Simulation summary

Task: estimate the LDA (VWN) result for Sc2SnSe [R-3m].
Answer: average DOS within approximately ±0.2 eV of the Fermi level 0.713 states/eV per atom and average band velocity magnitude at E_F 3.079 10⁵ m/s

Task: estimate the r²SCAN+D4 result for orthorhombic CaRa3O4 [Cmmm, no. 65].
Answer: softest optical mode frequency at q = 0 (negative if unstable) -132.9 cm-1, relative permittivity ε_r (electronic contribution, averaged over directions) 3.960 and n_∞ (orientational average) 1.990

Q: What does CHGNet 0.3.0 (machine-learned potential) give for vacancy-ordered double perovskite PtRb2Br6?
A: The cell volume per atom is 33.4 Å3/atom.

Q: What does hybrid DFT (HSE06) give for Ta4Re [R-3m]?
A: The elastic stiffness coefficient c33 is 383.7 GPa, the elastic stiffness coefficient c44 is 100.6 GPa, the Poisson's ratio (Voigt–Reuss–Hill average) is 0.345, the v_L (polycrystal) is 4.450 km s⁻¹, the transverse wave speed c_T in a polycrystalline solid is 2.162 km s⁻¹ and the Debye temperature derived from elastic moduli is 280.2 K.

Task: estimate the DFT (PBEsol) result for monoclinic InSc2Cu3O6 [C2/m, no. 12] (remark: doubtful: it relaxed to a cell whose proportions differ from the given one's by over 8%).
Answer: low-frequency dielectric constant 12.2

Q: What does MACE-MPA-0+D3(BJ) (machine-learned potential) give for cubic ZnBa2SeO6 [Fm-3m, no. 225]?
A: The B_0 is 120 GPa.

Q: What does M06-SX give for hexagonal SrRbCO3F [P-6m2, no. 187] ((10-10) biaxial strain, ε = -1%)?
A: The theoretical band-gap energy is 6.21 eV.

Q: What does PET-OMAD-S (machine-learned potential) give for monoclinic NbAlO4 [P2/c, no. 13]?
A: The polycrystalline shear modulus in the Voigt-Reuss-Hill approximation is 81.62 GPa, the Hill-averaged Young's modulus is 216.1 GPa, the Poisson's ratio (Voigt–Reuss–Hill average) is 0.324, the v_L (polycrystal) is 7.862 km s⁻¹, the transverse wave speed c_T in a polycrystalline solid is 4.012 km s⁻¹ and the Debye temperature derived from elastic moduli is 620.4 K.

Q: What does DFT (r2SCAN) give for orthorhombic InPt2Cd [Pmm2, no. 25]?
A: The theoretical band-gap energy is 0.00 eV.

Task: estimate the r²SCAN+D4 result for tetragonal Mg4HgS5 [I-4m2, no. 119].
Answer: softest optical mode frequency at q = 0 (negative if unstable) 31.83 cm-1, relative permittivity ε_r (electronic contribution, averaged over directions) 4.419, n_∞ (orientational average) 2.102 and linear birefringence (e-ray index minus o-ray index) -0.049

Q: What does r²SCAN-L give for tetragonal Zn4HgTe5 [I-4m2, no. 119] (applied [100]–[001] shear of +3.6%)?
A: The theoretical direct band gap is 0.904 eV.

Q: What does PET-OMat-S (machine-learned potential) give for orthorhombic Al2ZrZn3Ir6 [Immm, no. 71] ((100) biaxial strain, ε = +0.75%)?
A: The softest optical mode frequency at q = 0 (negative if unstable) is 78.47 cm-1.

Q: What does HISS give for RuNi2Si3 [P4/mmm]?
A: The average DOS within approximately ±0.2 eV of the Fermi level is 0.172 states/eV per atom.

Task: estimate the SCAN result for hexagonal Nb5CN4 [P-6m2, no. 187] (remark: doubtful: it includes the strain energy of another functional's geometry).
Answer: E_f -1.16 eV/atom

Task: estimate the HISS+SOC result for tetragonal Ga4AgRu2 [I4/mmm, no. 139].
Answer: cell volume per atom 15.4 Å3/atom

Q: What does DFT (r2SCAN) give for trigonal Zn2BeCaS4 [P3m1, no. 156] (remark: without LO-TO splitting)?
A: The top zone-centre optical mode is 594 cm-1.

Task: estimate the r²SCAN+D3(BJ)-ATM result for BaSrAgZn [R3m].
Answer: average DOS within approximately ±0.2 eV of the Fermi level 0.831 states/eV per atom

Q: What does RPA@r²SCAN give for orthorhombic Mo3ZrN2 [Amm2, no. 38]?
A: The E_f is -0.49 eV/atom.

Task: estimate the DD-RSH-CAM result for SrRhO6I [P312].
Answer: theoretical direct band gap 5.708 eV

Task: estimate the DFT (PBEsol) result for rhombohedral Y4Ca2SO7 [R3m, no. 160] (remark: doubtful).
Answer: direction-averaged hole mass m_h (harmonic mean) 1.423 m_0

Task: estimate the r²SCAN+SOC result for triclinic Hg2Ag2P2Se3S5 [P1, no. 1] (remark: doubtful: it includes the strain energy of another functional's geometry).
Answer: mixing energy relative to AgHgPS4 and AgHgPSe4 in the Pc structure 0.180 meV per atom

Task: estimate the DFT-LDA result for cubic AlLiCs2Cl6 [Fm-3m, no. 225] (1.5 GPa).
Answer: relative permittivity ε_r (electronic contribution, averaged over directions) 3.204, n_∞ (orientational average) 1.790 and linear birefringence (e-ray index minus o-ray index) 0.000

Task: estimate the SevenNet-0 (machine-learned potential) result for spinel V2MgO4 [Fd-3m, no. 227] ([001] axis strained uniaxially by +0.8%) (remark: not the ground state).
Answer: softest optical mode frequency at q = 0 (negative if unstable) -70.87 cm-1

Q: What does DFT (PBEsol) give for trigonal Ti6C [P-31m, no. 162]?
A: The E_f is -0.24 eV/atom.